First-principles data

In on Si's site next to interstitial Si in diamond cubic Si [Fd-3m] (charge 0, spin 1/2, about Cs symmetry, nucleus: Si with 6 Si at 2.46 to 2.80 Å and 1 In at 2.52 Å, part of the defect and with the most spin) was studied in r2SCAN on HSE06 geometries (remark: probably depends on the cell's size; the isotropic part lacks core polarization), where its isotropic ²⁹Si hyperfine parameter A_iso equals -36.9 MHz and its ²⁹Si dipolar hyperfine coupling T (A∥ = a_iso + 2T) equals -19.0 MHz.
A Ti_Si center in beta-Si3N4 [P63/m, No. 176] (charge -1, spin 1/2, about Cs symmetry, nucleus: Si with 4 N at 1.68 to 1.76 Å, 3.0 Å from the atom with the most spin, mean of 2 alike) was studied in DD-PBE0 on HSE06 geometries (remark: the isotropic part lacks core polarization), where its isotropic ²⁹Si hyperfine parameter A_iso equals -16.3 MHz and its ²⁹Si dipolar hyperfine coupling T (A∥ = a_iso + 2T) equals 0.52 MHz.
The V_C-V_Si complex in 3C-SiC [F-43m, No. 216] (3C polytype, charge +1, spin 3/2, about C3v symmetry, nucleus: Si with 4 C at 1.88 to 1.89 Å, 4.61 Å from the atom with the most spin, mean of 6 alike) was studied in r2SCAN on HSE06 geometries (remark: a state with opposed spins is lower; not HSE06's ground state; the isotropic part lacks core polarization), where its isotropic ²⁹Si hyperfine parameter A_iso equals -2.41 MHz and its ²⁹Si dipolar hyperfine coupling T (A∥ = a_iso + 2T) equals -0.48 MHz.
Within DD-PBE0 on HSE06 geometries, an Au_Si center in alpha-quartz SiO2 [P3221, No. 154] (charge 0, spin 1/2, about C1 symmetry, nucleus: Si with 4 O at 1.60 to 1.65 Å, 1.65 Å from the atom with the most spin) (remark: the isotropic part lacks core polarization) is found to have an isotropic ²⁹Si hyperfine parameter A_iso of 19.2 MHz and a ²⁹Si dipolar hyperfine coupling T (A∥ = a_iso + 2T) of -0.40 MHz.